Simulation summary

Within Boltzmann equation in PBEsol, V2GaN (P63/mmc) (temperature: 300) (remark: without scattering by electrons; metallic, and in good metals electrons carry most of the heat; the lattice part leaves out scattering by electrons, so may be too high) is found to have an average lattice thermal conductivity at 300 K from the Boltzmann transport equation (PBEsol) of 15.96 W/m-K, a lowest directional κL at 300 K from the PBEsol phonon Boltzmann transport equation of 10.29 W/m-K and a lattice thermal conductivity anisotropy κ_max/κ_min at 300 K (PBEsol, BTE) of 1.83.